Computed values

According to one-shot HSE06 on r²SCAN+rVV10 orbitals and geometries, a free-standing (100) slab of tetragonal (P42/nmc) HfO2 with 8 cation layers (indexed on a 3.6 × 3.6 × 5.2 Å cell, with 5 H2O taken up on each face per 37 Å² cell) (remark: not checked against measurements; it may have no barrier to the lower form; only metastable) has an energy relative to the bulk monoclinic (P21/c) phase and free H2O at 0 K of -27.2 meV per cation. At the r²SCAN on r²SCAN+rVV10 geometries level, a free-standing (101) film of 5 cation layers cut from tetragonal (P42/nmc) ZrO2 (indexed on a 3.6 × 3.6 × 5.2 Å cell, with 3 H2O taken up on each face per 45 Å² cell) (remark: not checked against measurements) shows an energy relative to the bulk monoclinic (P21/c) phase and free H2O at 0 K of 66.5 meV per cation and an energy of the crystal that it was cut from relative to the bulk monoclinic (P21/c) phase of 79.8 meV per cation.